First-principles data

gaseous ScEtCl2, name: dichloro(ethyl)scandium | binary-encounter-Bethe (BEB) theory on G0W0 levels//ωB97X-D3(BJ) (remark: not checked against measurements) | electron-impact total ionization cross section (TICS) at 10 eV 0.0678 Å² | electron-impact total ionization cross section (TICS) at 12 eV 0.506 Å² | electron-impact total ionization cross section (TICS) at 15 eV 2.83 Å² | electron-impact total ionization cross section (TICS) at 20 eV 6.80 Å² | electron-impact total ionization cross section (TICS) at 30 eV 12.0 Å² | electron-impact total ionization cross section (TICS) at 50 eV 16.0 Å²
RuOF₄(ads) on Al-precovered Ru(0001) with an Al areal density of 13.8 × 10^14 cm⁻², surface cell area 1.02 nm² | r2SCAN+rVV10//rev-vdW-DF2 (remark: the same calculation in rev-vdW-DF2 missed its lab check on clean surfaces; an adsorbed state may be short-lived; it may split as it lands) | adsorption energy, with more negative values meaning stronger binding -8.73 eV | adsorption energy relative to that on the clean surface (positive = destabilized) -3.33 eV
single Pd adatom at a close-packed step of Ir(100) | RPBE | adatom energy at the step bottom relative to the terrace -0.145 eV
diamond(111), with one H on each top C atom, etch step (*C)3CH + CH3(g) → (*C)3C• + CH4(g) (CH3• taking H), 0.88 nm² cell | r2SCAN+rVV10 (remark: not checked against measurements) | E_ads of the reactant (negative if bound) -0.12 eV | energy of the separated products relative to the separated reactants -0.28 eV | reaction energy from separated reactants to adsorbed products -0.43 eV | E_des of the gaseous product 0.15 eV
Al₇BN₈ (space group Cm), substitutional Au on the B site, atomically ordered alloy | DD-RSH-CAM | d_min(Au–N), q = +2 2.05 Å | off-center displacement of Au (charge state +2) 0.24 Å | d_min(Au–N), q = +1 2.12 Å | off-center displacement of Au (charge state +1) 0.08 Å | d_min(Au–N), q = 0 2.16 Å | off-center displacement of Au (charge state 0) 0.23 Å
monoclinic HfO₂ (space group P2₁/c), substitutional Ca on the Hf site adjacent to substitutional N on the O site, lowest formation energy configuration for each q | HSE06 (remark: the supercell may bias an open shell's anisotropy; not checked against measurements) | defect level E(+1/0) − E_v, hydrostatic strain with ΔV/V₀ = -1.5% 2.002 eV | defect level E(+1/0) − E_v, hydrostatic strain with ΔV/V₀ = +1.5% 2.152 eV | (+1/0) charge transition level above the VBM at -2% biaxial strain in the (001) plane 2.117 eV | (+1/0) charge transition level above the VBM at +2% biaxial strain in the (001) plane 2.121 eV | CTL (+1/0) referenced to the valence band edge at -1% strain, uniaxial loading along [100] 2.048 eV | CTL (+1/0) referenced to the valence band edge at +1% strain, uniaxial loading along [100] 2.098 eV
Al(N(CH₃)₂)3Br* → Al(N(CH₃)₂)3* + Br* on the Al-terminated D0₂₃ ZrAl₃(110) surface | optB88-vdW//rev-vdW-DF2 (remark: this method puts whole depositions too far uphill) | ΔE_r (each adsorbed species calculated separately) -0.45 eV
Ta₂N (space group P-31m), diffusion of interstitial P, P sits on an N site and kicks that N out at equilibrium, highest saddle for migration in the (001) plane, coordination 6 Ta, 2 N, off-site Ta host atoms | r²SCAN | shortest phosphorus-tantalum distance 2.21 Å | shortest phosphorus-nitrogen distance 2.77 Å | off-center displacement of P from the vacancy at the nearest ideal Ta site 1.50 Å | jump length of P 3.04 Å
subsurface interstitial F under the ferromagnetic Co(0001) surface, F in its lowest-energy position at 2.15–4.3 Å depth, 2.1 atoms nm⁻² | r2SCAN+rVV10 on rescaled rev-vdW-DF2 geometries (remark: the same calculation in rev-vdW-DF2 missed its lab check on pure metals) | absorption energy of fluorine with respect to gaseous HF minus half a molecule of H₂ (negative values are exothermic) 3.45 eV | E − E(F on surface) 4.37 eV
a free-standing (111) film of 6 cation layers cut from monoclinic (P21/c) Hf0.5Zr0.5O2, Hf and Zr in alternate planes, bare, doped with 2 La for Hf and 1 O vacancy per 49 Å² cell, dopants in the second cation layer | r2SCAN on r2SCAN+rVV10 geometries (remark: the same calculation in r2SCAN+rVV10 missed its lab check) | ΔE_seg referenced to the film's central layers (negative if exothermic) -0.726 eV per La
α-cristobalite SiO2(101) with 4.9 single silanols per nm², band of the antisymmetric Si-O stretch of O bonded to two Si (one mode per cell) at the reacting site after the step O-SiMe3* + SiH2Cl2 → O-SiH2Cl* + SiMe3Cl (earlier: SiMe3(NMe2) binds at O-H and loses NMe2 as HNMe2), 1.6 nm² cell | PBEsol (remark: not checked against measurements; the product may have lower forms) | integrated IR absorption intensity per cell, polarised along the surface normal 300 km/mol
W₂C (space group P-31m), Mg impurity, chemical potentials bounded by the elemental phases or spontaneous vacancy formation, competing compounds not considered | optB86b-vdW on r2SCAN geometries (remark: not checked against measurements) | activation energy for interstitial diffusion at equilibrium under W-rich conditions, referenced to the most stable site 6.45 eV | activation energy for interstitial diffusion at equilibrium under C-rich conditions, referenced to the most stable site 6.53 eV
wurtzite GaN (space group P6₃mc), interstitial Rh atom, 0 charge state, S = 1/2, symmetry close to C1 | HSE06 | total spin population on the Ga atoms 0.03 electrons | total spin population on the N atoms 0.37 electrons | total spin population on the Rh atoms 0.60 electrons
amorphous In-Ga oxide (In:Ga = 3:1), O atom (bonded to 2 In and 1 Ga; 2.87 Å from the defect) at interstitial H (charge -1; as H on metal; nearest metals In at 1.8 Å, In at 1.9 Å, Ga at 2.8 Å, In at 3.1 Å and In at 3.4 Å) | r²SCAN (remark: such values missed their lab check; a learned potential made the glass; usually not the lowest form at this charge) | ¹⁷O quadrupolar coupling constant C_Q 5.89 MHz | asymmetry η_Q of the quadrupole coupling tensor 0.49
Hf-substituted 2H-MoS₂ (P63/mmc, 4.17% of Mo replaced, N_Hf = 7.7×10²⁰ cm⁻³), layered bulk, periodic dopants (q = 0), undoped r2SCAN+rVV10 cell, w/o SOC | HSE06 on r2SCAN+rVV10 geometries (remark: not checked against measurements) | doping-induced conduction band edge shift (aligned at the host cores) 0.046 eV | spectral weight retained by the conduction band edge 95 % | hafnium character of the conduction band edge 0.3 %
baddeleyite (ZrO₂), substitutional Al on the Zr site adjacent to substitutional Ta on the Zr site, lowest formation energy configuration for each q | HSE06 (remark: not checked against measurements) | lowest eigenvalue of the elastic dipole tensor in charge state 0 (positive for lattice expansion) -19.7 eV | median of the three elastic dipole tensor eigenvalues for the defect with charge 0 (positive when the crystal tends to expand) -12.6 eV | largest principal value of the elastic dipole tensor in charge state 0 (positive for lattice expansion) -7.0 eV